crystal; space group; theory; electrons per atom (filled shells, C 2p); band centre from the Fermi level (filled shells, C 2p) [eV]
Y2NiPtC; No. 123; r2SCAN; 3.5; -3.41